Simulation summary

RbAsSe2 (No. 15)
functional: hybrid DFT (HSE06)
theoretical band gap: 2.40 eV